First-principles data

DyPS4 (I41/acd), interstitial Dy | r2SCAN with HSE06 band edges (remark: 4f levels left out) | (3+/+) charge transition level above the VBM: 1.81 eV | (3+/+) charge transition level below the CBM: 1.40 eV | (+/0) charge transition level above the VBM: 2.98 eV | (+/0) charge transition level below the CBM: 0.23 eV
Cs₄PbO₃ (cesium lead oxide) (P2₁, #4), (001) slab, O-terminated, with Cs beneath, from the bulk band edges | r2SCAN+rVV10 | electron affinity χ: 0.23 eV
MoDyO₄Cl (C2/m, #12) | r2SCAN with HSE06 band edges (remark: only lower bounds) | Fermi-level limit for hole doping measured upward from the top of the valence band: 0.83 eV
hexagonal La₂O₃ (P3̄m1, #164), W substituting for La | HSE06 | (3+/2+) charge transition level above the VBM: 3.17 eV | (3+/2+) charge transition level below the CBM: 2.11 eV | (0/-) charge transition level above the VBM: 4.21 eV | (0/-) charge transition level below the CBM: 1.06 eV | (-/3-) charge transition level above the VBM: 4.61 eV | (-/3-) charge transition level below the CBM: 0.67 eV